Compound & Space group & System & Method & Remark & Result \\
\hline
cubic yttrium sesquioxide & Ia-3 & hydrogen–nitrogen defect pair (H_i–N_O), charge -1, spin 1/2, about C1 symmetry, nucleus: Y with 6 O at 2.24 to 2.39 Å, 3.75 Å from the atom with the most spin & PBEsol on HSE06 geometries & hardly checked against measurements for such a metal; this charge is never the stable one; the orbital term is left out, and may be large; the isotropic part lacks core polarization & isotropic HFCC of ⁸⁹Y -28.3 MHz; anisotropic ⁸⁹Y hyperfine parameter b (A∥ = a + 2b) -2.63 MHz \\
zinc-blende gallium monoarsenide & F-43m & magnesium–boron defect pair (Mg_Ga–B_Ga), charge -1, Cs symmetry, local vibrational mode: the 3rd highest of 6 & PBEsol at r2SCAN's lattice & - & harmonic mode frequency ω (64-site supercell, Brillouin zone sampled at one point) 468 cm^-1 \\
TiSi2 (titanium disilicide) & Cmcm & C49 structure, axes a < c < b, in tension along [100], other stresses relaxed & r²SCAN & past the first instability in r2SCAN & Cauchy stress at 15% tensile strain 23.6 GPa; Cauchy stress at 17.5% tensile strain 24.3 GPa; Cauchy stress at 20% tensile strain 24.1 GPa; Cauchy stress at 22.5% tensile strain 22.9 GPa \\
α-cristobalite SiO2(101) with 4.9 single silanols per nm² & - & reaction O-Zr(MeCp)2(OMe)* + NH3 → O-Zr(MeCp)2(NH2)* + MeOH (co-reactant's ligand exchange; following O-H* + Zr(MeCp)2Me(OMe) → O-Zr(MeCp)2(OMe)* + CH4; the grafted Zr is bonded to one O of the surface), 1.63 nm² cell & r2SCAN+rVV10 & - & newly formed Zr–N bond distance in the final state 2.12 Å; newly formed H–O bond distance in the final state 1.00 Å \\
antiferrodistortive strontium titanium trioxide & - & rhenium incorporated on the titanium sublattice (Re_Ti), net spin 1 μB at charge +2 and 2 μB at charge +1 & DD-r2SCAN & depends on the cell's size; may include a distortion of the host itself; such values missed their lab check & lattice relaxation energy in charge state +2, starting from the relaxed structure of charge state +1 0.94 eV; SHR in charge state +2, from the geometry of charge state +1 23; ħΩ (charge +2, +2/+1 configuration coordinate) 31 meV; lattice relaxation energy in charge state +1, starting from the relaxed structure of charge state +2 0.93 eV; SHR in charge state +1, from the geometry of charge state +2 23; ħΩ (charge +1, +2/+1 configuration coordinate) 32 meV \\
the reaction CHNH* → HCN* + H* on Al-terminated Ni2Al3(10-11) & - & - & harmonic transition-state theory on optB88-vdW//rev-vdW-DF2 & the same calculation in rev-vdW-DF2 missed its lab check on barriers & log10 of the forward rate constant in s⁻¹ at 200 °C -4.3; log10 of the forward rate constant in s⁻¹ at 300 °C -1.2; log10 of the forward rate constant in s⁻¹ at 400 °C 1.0; base-10 logarithm of the per-site reverse rate constant in s⁻¹ at 300 °C and unit coverages -1.9 \\
Ru & P63/mmc & cleavage through a sheet of interstitial H in the (0001) plane, 7.9 H per nm² or 1 per 2 primitive cells of the plane, neutral cell, cut between atomic planes 2.13 Å apart & r2SCAN+rVV10 on r2SCAN geometries & not checked against measurements & change in rigid work of separation per H atom relative to the pure crystal -1.01 eV; maximum traction under rigid separation (estimated at the r2SCAN peak-traction opening) 36.2 GPa; relative shift of the maximum traction from the pure-crystal value, estimated at the opening of maximum traction in r2SCAN -13.9 % \\
2H-MoTe2 & P63/mmc & interstitial Ni & HSE & a lower state may be missing; less sure for a partly filled d or f shell; this method missed its lab check & transition level ε(+/0) measured from the VBM 0.49 eV; transition level ε(+/0) measured down from the CBM 0.71 eV \\
the transition state of the gas-phase abstraction Co(tmeda)Cl2 + O → Co(CH3N(CH2)CH2CH2N(CH3)CH3)Cl2 + OH & - & quartet path; tmeda: tetramethylethylenediamine & ωB97X-D3(BJ) & - & length of the breaking C–H bond 1.32 Å; Mayer bond order of the breaking C–H bond 0.53; length of the forming O–H bond 1.17 Å; O–H Mayer bond order (forming bond) 0.51 \\
pristine Cu(111) & - & surface Cu atom (bonded to 9 Cu, and to Al of the adsorbate; level with the adsorbate-free surface's top heavy atom; one of 3 alike) beside intact adsorbed Al2Cl6, coverage 1.14 per nm² & r2SCAN+rVV10 & partly dissociated, with a bond stretched by over 18%; at best metastable, as a reacted form is lower & min. Cu-Cu bond distance 2.44 Å; longest Cu-Cu bond distance 2.53 Å; Cu–Al(ads) bond length 2.62 Å \\
the aqueous cleavage of the Si-O bond of Si(OSiH3)(OH)2-OSiH3 (a cluster model of SiO2) by H3PO4 & - & 6 further explicit waters, etchant at 1 mol/L, associative path & ωB97M-V/SMD//B3LYP-D4 & this method missed its lab check; the change with temperature is unreliable & overall free-energy barrier ΔG‡ (80 °C, largest climb from the reactants or any earlier minimum) 84.6 kJ/mol; per-bond log10 TST rate (rate in s⁻¹) for 1 M etchant at T = 80 °C 0.4; overall free-energy barrier ΔG‡ (160 °C, largest climb from the reactants or any earlier minimum) 103.4 kJ/mol; per-bond log10 TST rate (rate in s⁻¹) for 1 M etchant at T = 160 °C 0.5 \\
reactant complex of the gas-phase ligand exchange Ir(cod)Cp + AlCl3 → Ir(cod)Cl + AlCpCl2 & - & singlet; cod: 1,5-cyclooctadiene & r2SCAN-D4//ωB97X-D3(BJ) & not checked against measurements & relative enthalpy at 298 K (vs. separated reactants) -74.5 kJ/mol \\
ordered Hf0.5Zr0.5O2 & Pc & oxygen–tungsten defect pair (O_i–W_Hf), polar orthorhombic phase, Hf and Zr in alternate (001) planes, charge -1, spin 1/2, about C1 symmetry, nucleus: O with 1 W at 1.97 Å, 1 Hf at 2.07 Å and 1 Zr at 2.28 Å, 1.97 Å from the atom with the most spin & PBEsol on HSE06 geometries & - & ¹⁷O hyperfine coupling (Axx + Ayy + Azz)/3 3.25 MHz; anisotropic part b of the ¹⁷O hyperfine interaction (A∥ = a_iso + 2b) -5.24 MHz; quadrupolar coupling constant χ of oxygen-17 -2.15 MHz; Voronoi atomic spin population ρ 0.044 electrons \\
corundum (aluminum(III) oxide) & - & hafnium–carbon defect pair (Hf_Al–C_O), charge 0, spin 1/2, about C1 symmetry, nucleus: O with 3 Al at 1.84 to 1.99 Å and 1 Hf at 2.06 Å, 4.05 Å from the atom with the most spin & DD-PBE0 on HSE06 geometries & - & ¹⁷O hyperfine coupling (Axx + Ayy + Azz)/3 -15.8 MHz; anisotropic part b of the ¹⁷O hyperfine interaction (A∥ = a_iso + 2b) -4.12 MHz; quadrupolar coupling constant χ of oxygen-17 2.26 MHz; Voronoi atomic spin population ρ 0.022 electrons \\
N substituting for O near the a-HfO2/a-InGa3Zn2O8 interface & - & 1.5 Å into the amorphous InGa3Zn2O8 from interface 1, at a site bonded to 2 Ga + 1 Hf & HSE & one site in one model; a metastable level; the glass itself may hold the carrier; includes a wider rearrangement of the stack; not converged with the cell's size; its depth differs with its charge; this method missed its lab check & (+4/+1) charge transition level above the a-InGa3Zn2O8 VBM 2.59 eV \\
TaN (tantalum(III) nitride) & P-6m2 & iridium incorporated on the tantalum sublattice (Ir_Ta), rich limits set by the pure elements or spontaneous vacancies, ignoring other compounds & PBEsol on r2SCAN geometries & not checked against measurements; may not be converged with the cell's size & dissolution energy of Ir from bulk Ir (Ta-rich) 4.87 eV; dissolution energy of Ir from bulk Ir (N-rich) 2.20 eV \\
oxygen-vacancy–hydrogen complex near the interface of SiO2-capped polar GaN & - & 5.8 Å into the amorphous SiO2 from interface 1, the Ga face, (0001), of GaN against SiO2 & HSE & one site in one model & net spin magnetic moment in charge state -1 0.00 μB; shortest bond distance from the H atom, to a neighbouring Si, charge state -1 1.467 Å; intrinsic atomic orbital (IAO) partial charge of H in charge state -1 -0.19 e \\
Sc at the Σ13 (431)[-111] symmetric tilt grain boundary in bcc Mo & - & substituting for Mo 1.7 Å from the boundary plane, one solute atom per 1.01 nm² & r²SCAN & this method missed its lab check & energy change on moving the solute from a substitutional site in bulk Mo to the segregation site 0.01 eV \\
m-zirconium(IV) oxide & - & carbon–carbon defect pair (C_O–C_O), charge +1, spin 1/2, on the O site with 3 Zr at a mean 2.09 Å and the O site with 3 Zr at a mean 2.09 Å, about C1 symmetry, nucleus: Zr with 6 O at 2.06 to 2.22 Å and 1 C at 2.38 Å, 2.38 Å from the atom with the most spin & r2SCAN on HSE06 geometries & - & Voronoi atomic spin population ρ 0.057 electrons \\
amorphous In-Ga-Zn-O (In:Ga:Zn = 1:3:6) & - & O atom (bonded to 2 Ga and 1 Zn; 2.98 Å from the defect) at an O vacancy holding one H (charge -1; as H on metal; the missing O was bonded to 1 Ga and 3 Zn; nearest metals Zn at 1.5 Å, Ga at 1.7 Å, Zn at 2.0 Å, Zn at 2.3 Å and Ga at 3.5 Å) & HSE06 on r2SCAN geometries & such values missed their lab check; a learned potential made the glass; metals trap two of the electrons, and in HSE06 such forms are almost never as stable as charge +1; the sign means little, as η is near 1 & oxygen-17 quadrupolar coupling C_Q 4.78 MHz \\
H_i defect in amorphous In-Zn oxide, cation ratio In:Zn = 2:1 & - & 168-atom sample no. 1, Fermi level at the conduction band minimum, against ½H2 & r²SCAN & a learned potential made the glass; the activation energy is too high, to judge by measurements & sum of the lowest formation energy and the long-range migration barrier, charge +1 -0.38 eV \\
alpha-gallium mononitride & - & boron interstitial (B_i), charge +1, no free-carrier scattering, 1e20 defects/cm³ & PBEsol (partly with r2SCAN force constants) + T-matrix and Boltzmann transport & the same calculation in r2SCAN missed its lab check on dopants that give free carriers; the defect's scattering is probably a little low & average inverse relaxation time for phonon-defect scattering at 1 THz (force-constant change ΔK only) 0.14 ns⁻¹; average inverse relaxation time for phonon-defect scattering at 1.5 THz (force-constant change ΔK only) 0.79 ns⁻¹; average inverse relaxation time for phonon-defect scattering at 2 THz (force-constant change ΔK only) 3.2 ns⁻¹; average inverse relaxation time for phonon-defect scattering at 3 THz (force-constant change ΔK only) 42 ns⁻¹; average inverse relaxation time for phonon-defect scattering at 4 THz (force-constant change ΔK only) 100 ns⁻¹; average inverse relaxation time for phonon-defect scattering at 6 THz (force-constant change ΔK only) 47 ns⁻¹ \\
CuBe & Pm-3m & in tension along [110], other stresses relaxed & r²SCAN & past the first instability in r2SCAN & Cauchy stress at 7.5% tensile strain 15.7 GPa; Cauchy stress at 10% tensile strain 20.1 GPa; Cauchy stress at 12.5% tensile strain 23.8 GPa; Cauchy stress at 15% tensile strain 26.9 GPa; Cauchy stress at 17.5% tensile strain 29.4 GPa; Cauchy stress at 20% tensile strain 31.0 GPa \\
the gas-phase reaction CuCp(PMe3) → CuCp + PMe3 & - & - & a collision-limit estimate on ωB97M-V//PBE0-D3(BJ) & not checked against measurements; unsure, as CCSD(T) disagrees & upper-limit estimate of log10(k∞ / s⁻¹) at T = 200 °C -5.2; upper-limit estimate of log10(k∞ / s⁻¹) at T = 300 °C -1.2; upper-limit estimate of log10(k∞ / s⁻¹) at T = 400 °C 1.6 \\